Computed values

formula & case & theory & remark & initial-state Ga 1s binding energy relative to the average for gallium in the defect-free film [eV] & Ga 1s binding energy shift without final-state effects, relative to the same atom in the absence of the defect [eV] \\
\hline
a-InGaZnO4 obtained at a quenching rate of 3 K ps⁻¹ & Ga atom (bonded to 4 O; 3.46 Å from the defect) at interstitial H (charge +1; as a hydroxyl; nearest metals In at 2.5 Å, In at 2.7 Å, In at 2.7 Å, Zn at 2.7 Å and Ga at 2.7 Å) & r2SCAN & not checked against measurements; a learned potential made the glass; without the cell's charged background, about 0.2 eV higher per unit of positive charge; with the core hole its sign may differ & 0.45 & 0.05 \\